KNa2VO4 (I-42m), sodium-site barium, 1 in every 8 substituted
functional: r2SCAN
substitution energy: 0.00 eV

body-centered cubic vanadium, (111) surface plane, film 16.2 angstroms in thickness
functional: r2SCAN
N(E) within ~0.2 eV of EF: 1.602 states/eV per atom

BaAg2Bi2 (P2_1/m)
functional: PBEsol
shortest interatomic distance d_min: 2.785 Å

InGa4N4Sb (Imm2)
functional: PBEsol
N(E) within ~0.4 eV of EF: 0.101 states/eV per atom

CaLaSi2 (Cmcm), (001) surface plane, film 9.8 angstroms in thickness
functional: PBEsol
E_surf: 1.13 J m-2

CaPtCuGa2 (I-4m2)
functional: PET-OMAD-S (machine-learned potential)
volume: 17.8 Å³/atom

TiSiC2 (P-4m2), (100) surface plane, film 14.3 angstroms in thickness
functional: MS-PBEl
E_vac − E_VBM: 4.20 eV

Mg3Y3Cu2Ga (P-62m), (10-10) surface plane, film 6.4 angstroms in thickness
functional: PBEsol
N(E) within ~0.2 eV of EF: 1.022 states/eV per atom